Simulation summary

Crystal, Symmetry, Case, Method, Remark, Result, measured
rhombohedral beta-CuCNS, -, "Pt_Cu defect, 1 in 8", DFT-LDA, doubtful: it includes the strain energy of another functional's geometry, substitution energy E_sub 1.73 eV, -
intermetallic LaCu₂Ga₃, P6/mmm, "Hg_Ga defect, 1 in 18", r2SCAN meta-GGA, -, DOS near E_F (about ±0.4 eV) 0.303 states/eV per atom, -
Ga₃PAs₂, C2, -, r2SCAN meta-GGA, -, E_f -0.47 eV per atom, -
Cu₂GeTe₃, Cm, "Mg_Cu defect, 1 in 10", r2SCAN meta-GGA, -, unit-cell parameter a 7.366 angstrom; b 12.70 angstrom; lattice constant c 4.388 angstrom; average distance from the impurity site to the 4 nearest atoms 2.779 angstrom; change in average atomic volume 2.426 %, -
hafnium zirconium boride (HfZrB₄), P6/mmm, "Na_Zr defect, 1 in 4", HSE06 hybrid DFT, -, substitution energy E_sub 5.01 eV, -
lithium rhodium selenide (LiRhSe₂), P-3m1, -, SCAN, -, median photon energy of the optical transitions 2.622 eV, -
intermetallic Ca₂Ag₅Zn₂, P4/mmm, "Au_Zn defect, 1 in 8", GAM, doubtful: it includes the strain energy of another functional's geometry, substitution energy E_sub -0.56 eV, -
Li₄Cs₂AsSb, Pmm2, -, HISS, -, computed max. energy gap near E_F 1.471 eV; computed energy gap between occupied and unoccupied states 1.471 eV, -
silver selenide (Ag₂Se), Pnma, -, PBEsol+D3(BJ), -, computed band gap 0.00 eV, Ag2Se (P212121): band gap 0.08 eV (293 K)
manganese zinc carbide (Mn₂ZnC), P6₃/mmc, -, PET-OMat-S (machine-learned potential), -, Hill-averaged shear modulus G_H 80.92 GPa; polycrystalline Young's modulus (Hill) 205.6 GPa; elastic stiffness coefficient c11 256.6 GPa; elastic stiffness coefficient c12 91.70 GPa; elastic stiffness coefficient c13 102.5 GPa; elastic stiffness coefficient c33 238.5 GPa, -
U2SiGeO8, I-4, -, PBEsol+U, -, highest spin magnetic moment among all atomic sites 2.056 Bohr magnetons, -
intermetallic Ti₂MnIn, P4/mmm, "Hg_In defect, 1 in 8", r2SCAN+SOC, doubtful: it includes the strain energy of another functional's geometry, substitution energy E_sub 0.07 eV, -